Crystal & System & Theory & Remark & Result \\
\hline
Al2O3 on InGaZnO4 (both amorphous) & O atom (bonded to 1 Ga at 1.91 Å, 2 Zn at 2.02 to 2.27 Å and 1 In at 2.25 Å; 2.4 Å from the defect's centre; 5.1 Å into the amorphous InGaZnO4 from the interface) at an O vacancy (charge 0; 6.4 Å into the amorphous InGaZnO4 from the interface) in a stack & r²SCAN ΔSCF on HSE06 geometries & atoms' shifts narrowly missed their lab check; one small model of the interface & core-level O 1s binding-energy shift (relative to the same atom without the defect) 0.66 eV \\
gas-phase dissociative ionization e⁻ + HtBu-amd → (CH3)2CNC(CH3)NHC(CH3)3 + CH3⁺ + 2 e⁻ & parent molecule: N,N'-di-tert-butylacetamidine & r²SCAN-D4//ωB97X-D3(BJ) & - & thermochemical threshold energy at 0 K 12.82 eV \\
2H-WS2 (P63/mmc) with Br on 1% of the S sites (3.7×10²⁰ cm⁻³) & bulk layered crystal, periodic array of neutral dopants, at the undoped r2SCAN+rVV10 lattice, no spin-orbit coupling & TASK on r²SCAN+rVV10 geometries & not checked against measurements; its carriers are neither clearly free nor bound & shift of the valence band edge on doping (aligned at the host's cores) -0.014 eV; spectral weight kept by the valence band edge 99 %; share of the valence band edge on Br 0.1 %; spin splitting of the valence band edge (minority minus majority) 0.015 eV \\
a-HfO2 (6.7 OH/nm²) & reaction [C2H3O2]* + Ru(tmm)(CO)3 → [C2H3O2]Ru(tmm)(CO)2* + CO (Ru(tmm)(CO)3 = tricarbonyl(trimethylenemethane)ruthenium) at a full inhibitor layer of acetic acid (bound by AcOH + OH* → C2H3O2* + H2O; 6.7 per nm²), 1.19 nm² supercell, gas pressure 10 Pa & transition-state theory on ωB97M-V//r²SCAN+rVV10 & not checked against measurements; one patch of a glass that a learned potential made; with estimated vibrations & Arrhenius activation energy of desorption of the gaseous product (250 °C) 0.23 eV; log10 of the rate constant of desorption of the gaseous product in s⁻¹ (250 °C) 11.6 \\